First-principles data

With ωB97X-D3(BJ), we obtain for gaseous SiMe3(O2CH)⁻ (doublet, anion of: (formato)trimethylsilane) (remark: the ion is at best metastable) a Hirshfeld spin population on the formato ligand of 0.95.